{"formula": "zinc metasilicate", "sg": "Imm2", "case": "neutral Zn antisite on the Si site (ZnSi) (site 2 of 2), 30-atom cell, from the pure elements", "xc": "DFT-PBEsol", "formation energy E_f [eV]": 7.3}
{"formula": "titanium carbide", "sg": "R-3m", "case": "neutral C interstitial (C_i), under +3% of biaxial strain in the (111) plane, 32-atom cell, C-rich", "xc": "DFT-PBEsol", "formation energy E_f [eV]": 2.4}
{"formula": "TiNbB4", "sg": "P6/mmm", "case": "neutral C interstitial (C_i), 24-atom cell, from the pure elements", "xc": "MACE-MPA-0 (machine-learned potential)", "formation energy E_f [eV]": 4.9}
{"formula": "Na7Al3O8", "sg": "P-1", "case": "neutral Na vacancy (site 7 of 7), 36-atom cell, from the pure elements", "xc": "r2SCAN+rVV10", "remark": "doubtful: it includes the strain energy of another functional's geometry", "formation energy E_f [eV]": 3.8}
{"formula": "WTaSe3Te", "sg": "P3m1", "case": "neutral W vacancy, 24-atom cell, from the pure elements", "xc": "vdW-DF-cx", "remark": "doubtful: it includes the strain energy of another functional's geometry", "formation energy E_f [eV]": 4.3}
{"formula": "Ga4As3P", "sg": "P-43m", "case": "neutral As-on-P antisite, 32-atom cell, from the pure elements", "xc": "SevenNet-l3i5 (machine-learned potential)", "formation energy E_f [eV]": 0.1}
{"formula": "CdHgTe2", "sg": "P3m1", "case": "neutral Hg-on-Cd antisite, 36-atom cell, from the pure elements", "xc": "MACE-MPA-0 (machine-learned potential)", "formation energy E_f [eV]": 0.6}
{"formula": "Si4C", "sg": "Cm", "case": "neutral Si vacancy (site 1 of 8), 30-atom cell, Si-rich", "xc": "optB88-vdW", "remark": "doubtful: it includes the strain energy of another functional's geometry", "formation energy E_f [eV]": -0.4}
{"formula": "Zn2InAl3O8", "sg": "P1", "case": "neutral vacant Al site (VAl) (site 1 of 3), 28-atom cell, from the pure elements", "xc": "MACE-MPA-0 (machine-learned potential)", "formation energy E_f [eV]": 11.2}
{"formula": "orthorhombic perovskite strontium hafnate", "sg": "Pnma", "case": "neutral vacant O site (VO) (site 1 of 2), 40-atom cell, from the pure elements", "xc": "DFT-PBEsol", "formation energy E_f [eV]": 6.8}
{"formula": "InGa4AlN6", "sg": "Cm", "case": "neutral In antisite on the Ga site (InGa) (site 4 of 4), 36-atom cell, from the pure elements", "xc": "SevenNet-l3i5 (machine-learned potential)", "formation energy E_f [eV]": 1.2}
{"formula": "La2Ti2O7", "sg": "Cmc21", "case": "neutral La vacancy (7-fold site), 44-atom cell, from the pure elements", "xc": "r2SCAN+D3(BJ)-ATM", "remark": "doubtful: it includes the strain energy of another functional's geometry", "formation energy E_f [eV]": 14.1}